Simulation summary

Formula	Symmetry	Case	Theory	Result
Nb3B4	Immm	(001) surface, ending in Nb over B	DFT-r2SCAN	change in distance of the outermost Nb atoms from the slab midplane on relaxation -0.06 Å
C8H14ClGaN6S2	P-1	S vacancy, site 2i at 0.12 0.62 0.97, in equilibrium with the phases into which the crystal would decompose	r²SCAN+rVV10 with HSE06 band edges	energy of defect formation with the Fermi level at the gap centre 1.90 eV